Q: What does r²SCAN with semicore states give for a Zn atom (bonded to 4 O at 1.87 to 2.09 Å) in amorphous oxide of Ga and Zn in the atomic ratio 1:5 (defect-free, quenched sample 7) (remark: such values missed their lab check; a learned potential made the glass)?
A: The C_Q (e²qQ/h) of ⁶⁷Zn is -25.9 MHz.

Task: estimate the r²SCAN with semicore states result for a Zn atom (bonded to 4 O at 1.91 to 2.02 Å) (the 3rd highest in coupling of 3 such) in amorphous In-Ga-Zn oxide (In:Ga:Zn = 2:1:2) (defect-free, quenched sample 6) (remark: such values missed their lab check; a learned potential made the glass).
Answer: C_Q (e²qQ/h) of ⁶⁷Zn -18.8 MHz

Task: estimate the HSE06 on r²SCAN geometries result for a Zn atom (bonded to 4 O; 3.52 Å from the defect) (the lower in coupling of 2 such) at interstitial H (charge -1; as a hydroxyl; nearest metals Zn at 2.2 Å, Zn at 2.4 Å, Zn at 2.5 Å, Zn at 2.5 Å and Zn at 2.6 Å) in amorphous oxide of In and Zn in the atomic ratio 1:3 (remark: such values missed their lab check; a learned potential made the glass; it may ionize in a larger cell; metals trap two of the electrons, and in HSE06 such forms are almost never as stable as charge +1).
Answer: C_Q (e²qQ/h) of ⁶⁷Zn -27.1 MHz

Q: What does HSE06 on r²SCAN geometries give for a Zn atom (neighbours O at 1.93, 2.01 and 2.02 Å; H at 1.65 Å; nearest metal Zn at 2.98 Å; 1.65 Å from the defect) at an O vacancy with one H 4.0 Å away (charge +1; as H on metal; the missing O was bonded to 1 In and 2 Zn; the metals nearest to the vacant site are Zn at 1.8 Å, In at 2.2 Å, Zn at 2.3 Å, In at 2.8 Å and Ga at 3.1 Å) in a-InGaZnO$_4$ (cooling rate 270 K/ps) (remark: such values missed their lab check; a learned potential made the glass; includes a lasting rearrangement of the glass)?
A: The C_Q (e²qQ/h) of ⁶⁷Zn is -14.0 MHz and the electric field gradient asymmetry parameter is 0.71.

Task: estimate the r²SCAN result for a Zn atom (bonded to 4 O; 3.44 Å from the defect) at interstitial H (charge -1; as H on metal; nearest metals Zn at 1.7 Å, Zn at 1.7 Å, Ga at 2.6 Å, Ga at 3.0 Å and Zn at 3.4 Å) in amorphous Ga-Zn oxide (Ga:Zn = 1:1) (remark: such values missed their lab check; a learned potential made the glass; the structure isn't a minimum in HSE06; usually not the lowest form at this charge).
Answer: C_Q (e²qQ/h) of ⁶⁷Zn 20.9 MHz and electric field gradient asymmetry parameter 0.48

Task: estimate the HSE06 on r²SCAN geometries result for a Zn atom (bonded to 4 O; 3.62 Å from the defect) at interstitial H (charge -1; as H on metal; nearest metals Zn at 1.6 Å, Zn at 1.9 Å, Zn at 2.1 Å, Zn at 3.0 Å and Zn at 3.1 Å) in amorphous oxide of In and Zn in the atomic ratio 1:5 (remark: such values missed their lab check; a learned potential made the glass; usually not the lowest form at this charge).
Answer: C_Q (e²qQ/h) of ⁶⁷Zn -16.4 MHz

Task: estimate the HSE06 on r²SCAN geometries result for a Zn atom (neighbours O at 1.89, 1.96, 2.00 and 2.11 Å; nearest metal Zn at 3.19 Å; 2.59 Å from the defect) at interstitial H (charge +1; as a hydroxyl; nearest metals Zn at 2.4 Å, Zn at 2.6 Å, Ga at 2.6 Å, In at 2.8 Å and Ga at 2.8 Å) in amorphous In-Ga-Zn oxide (In:Ga:Zn = 1:1:2) (remark: such values missed their lab check; a learned potential made the glass).
Answer: C_Q (e²qQ/h) of ⁶⁷Zn 22.9 MHz and electric field gradient asymmetry parameter 0.77

Q: What does HSE06 on r²SCAN geometries give for a Zn atom (bonded to 4 O; 3.15 Å from the defect) at an O vacancy (charge +2; the missing O was bonded to 4 In; nearest metals In at 2.3 Å, In at 2.5 Å, In at 2.7 Å, In at 2.8 Å and Zn at 3.1 Å) in amorphous oxide of In and Zn in the atomic ratio 1:1 (remark: such values missed their lab check; a learned potential made the glass; includes a lasting rearrangement of the glass)?
A: The C_Q (e²qQ/h) of ⁶⁷Zn is 25.7 MHz.

Q: What does r²SCAN with semicore states give for a Zn atom (bonded to 4 O at 1.99 to 2.05 Å) in amorphous 2:1:3 indium-gallium-zinc oxide (defect-free, quenched sample 5) (remark: such values missed their lab check; a learned potential made the glass)?
A: The C_Q (e²qQ/h) of ⁶⁷Zn is 18.1 MHz.

Q: What does r²SCAN with semicore states give for a Zn atom (bonded to 4 O at 1.96 to 2.08 Å) in amorphous In-Ga-Zn oxide (In:Ga:Zn = 5:1:3) (defect-free, quenched sample 5) (remark: such values missed their lab check; a learned potential made the glass)?
A: The C_Q (e²qQ/h) of ⁶⁷Zn is -10.4 MHz.

Q: What does HSE06 on r²SCAN geometries give for a Zn atom (with a share of the trapped electrons; neighbours O at 1.91, 2.00 and 2.12 Å; nearest metal Zn at 2.48 Å; 3.45 Å from the defect) at interstitial H (charge -1; as a hydroxyl; nearest metals Zn at 2.4 Å, Ga at 2.4 Å, Zn at 2.5 Å, Zn at 2.6 Å and Ga at 2.6 Å) in amorphous In-Ga-Zn oxide (In:Ga:Zn = 1:3:6) (remark: such values missed their lab check; a learned potential made the glass; metals trap two of the electrons, and in HSE06 such forms are almost never as stable as charge +1; includes a lasting rearrangement of the glass; the sign means little, as η is near 1)?
A: The C_Q (e²qQ/h) of ⁶⁷Zn is 19.2 MHz and the electric field gradient asymmetry parameter is 0.97.

Task: estimate the LAK on r²SCAN geometries result for a Zn atom (with a share of the trapped electrons; neighbours O at 1.96, 2.00 and 2.05 Å; nearest metal Ga at 2.49 Å; 1.58 Å from the defect) at an O vacancy (charge 0; the missing O was bonded to 2 Ga and 1 Zn; nearest metals Ga at 1.5 Å, Ga at 1.6 Å, Zn at 1.6 Å, Zn at 3.7 Å and Ga at 3.8 Å) in amorphous oxide of Ga and Zn in the atomic ratio 2:1 (remark: such values missed their lab check; a learned potential made the glass).
Answer: C_Q (e²qQ/h) of ⁶⁷Zn -7.2 MHz and electric field gradient asymmetry parameter 0.31

Task: estimate the HSE06 on r²SCAN geometries result for a Zn atom (bonded to 4 O; 3.73 Å from the defect) at an O vacancy (charge +2; the missing O was bonded to 3 Ga and 1 Zn; nearest metals Ga at 1.9 Å, Ga at 2.3 Å, Zn at 2.5 Å, Ga at 2.8 Å and Ga at 3.0 Å) in amorphous Ga-Zn oxide (Ga:Zn = 5:1) (remark: such values missed their lab check; a learned potential made the glass; includes a lasting rearrangement of the glass; the sign means little, as η is near 1).
Answer: C_Q (e²qQ/h) of ⁶⁷Zn 11.1 MHz

Q: What does HSE06 on r²SCAN geometries give for a Zn atom (bonded to 4 O; 2.39 Å from the defect) at interstitial H (charge -1; as a hydroxyl; nearest metals Zn at 2.4 Å, In at 2.8 Å, In at 2.9 Å, In at 3.0 Å and In at 3.1 Å) in amorphous oxide of In and Zn in the atomic ratio 2:1 (remark: such values missed their lab check; a learned potential made the glass; metals trap two of the electrons, and in HSE06 such forms are almost never as stable as charge +1)?
A: The C_Q (e²qQ/h) of ⁶⁷Zn is -27.7 MHz.

Q: What does HSE06 on r²SCAN geometries give for a Zn atom (bonded to 4 O; to 5 O without the defect; 2.96 Å from the defect) at interstitial H (charge -1; as H on metal; nearest metals Zn at 1.7 Å, Ga at 1.7 Å, Zn at 2.7 Å, Zn at 3.0 Å and Zn at 3.1 Å) in amorphous Ga-Zn oxide (Ga:Zn = 1:2) (remark: such values missed their lab check; a learned potential made the glass; usually not the lowest form at this charge; the sign means little, as η is near 1)?
A: The C_Q (e²qQ/h) of ⁶⁷Zn is -8.5 MHz.

Task: estimate the LAK on r²SCAN geometries result for a Zn atom (bonded to 4 O; to 5 O without the defect; 2.07 Å from the defect) at an O vacancy with one H 3.4 Å away (charge -1; as H on metal; the missing O was bonded to 1 Ga and 2 Zn; the metals nearest to the vacant site are Zn at 1.6 Å, Zn at 1.7 Å, Zn at 2.1 Å, Zn at 2.2 Å and Zn at 3.3 Å) in amorphous In-Ga-Zn oxide (In:Ga:Zn = 1:1:4) (remark: such values missed their lab check; a learned potential made the glass; it may ionize in a larger cell; metals trap two of the electrons, and in HSE06 such forms are almost never as stable as charge +1; includes a lasting rearrangement of the glass).
Answer: C_Q (e²qQ/h) of ⁶⁷Zn 33.6 MHz

Q: What does r²SCAN give for a Zn atom (with a share of the trapped electrons; neighbours O at 1.94, 1.95 and 2.00 Å; nearest metal In at 2.61 Å; 3.31 Å from the defect) at interstitial H (charge -1; as a hydroxyl; nearest metals In at 2.5 Å, In at 2.6 Å, In at 2.8 Å, In at 2.9 Å and In at 3.3 Å) in amorphous oxide of In and Zn in the atomic ratio 1:2 (remark: such values missed their lab check; a learned potential made the glass; metals trap two of the electrons, and in HSE06 such forms are almost never as stable as charge +1; includes a lasting rearrangement of the glass)?
A: The C_Q (e²qQ/h) of ⁶⁷Zn is 11.6 MHz and the electric field gradient asymmetry parameter is 0.41.

Q: What does LAK on r²SCAN geometries give for a Zn atom (neighbours O at 1.93, 1.95 and 2.18 Å; H at 1.60 Å; nearest metal Zn at 2.82 Å; 1.6 Å from the defect) at interstitial H (charge -1; as H on metal; nearest metals Zn at 1.6 Å, Zn at 1.8 Å, In at 2.6 Å, Ga at 3.1 Å and Ga at 3.4 Å) in amorphous 2:3:1 indium-gallium-zinc oxide (remark: such values missed their lab check; a learned potential made the glass; usually not the lowest form at this charge; includes a lasting rearrangement of the glass)?
A: The C_Q (e²qQ/h) of ⁶⁷Zn is 29.8 MHz and the electric field gradient asymmetry parameter is 0.38.

Q: What does LAK on r²SCAN geometries give for a Zn atom (bonded to 4 O; 3.41 Å from the defect) at an O vacancy holding one H (charge -1; as H on metal; the missing O was bonded to 1 In and 2 Zn; nearest metals Zn at 1.9 Å, Zn at 2.0 Å, In at 2.4 Å, In at 2.7 Å and Zn at 2.8 Å) in amorphous 5:1:6 indium-gallium-zinc oxide (remark: such values missed their lab check; a learned potential made the glass; metals trap two of the electrons, and in HSE06 such forms are almost never as stable as charge +1)?
A: The C_Q (e²qQ/h) of ⁶⁷Zn is 21.7 MHz.

Task: estimate the HSE06 on r²SCAN geometries result for a Zn atom (bonded to 3 O and 1 H; to 4 O without the defect; 1.66 Å from the defect) at an O vacancy holding two H (charge 0; as two H on metals; the missing O was bonded to 2 In, 1 Ga and 1 Zn; nearest metals Zn at 1.7 Å, Ga at 2.0 Å, In at 2.8 Å, In at 2.8 Å and In at 3.2 Å) in amorphous 3:2:1 indium-gallium-zinc oxide (remark: such values missed their lab check; a learned potential made the glass; includes a lasting rearrangement of the glass).
Answer: C_Q (e²qQ/h) of ⁶⁷Zn 17.1 MHz

Q: What does LAK on r²SCAN geometries give for a Zn atom (neighbours O at 1.96, 1.99, 2.04 and 2.04 Å; nearest metal Ga at 2.66 Å; 2.51 Å from the defect) at interstitial H (charge +1; as a hydroxyl; nearest metals Ga at 2.3 Å, Ga at 2.4 Å, Zn at 2.5 Å, Zn at 2.6 Å and Ga at 3.1 Å) in amorphous In-Ga-Zn oxide (In:Ga:Zn = 1:4:1) (remark: such values missed their lab check; a learned potential made the glass)?
A: The C_Q (e²qQ/h) of ⁶⁷Zn is -10.3 MHz and the electric field gradient asymmetry parameter is 0.62.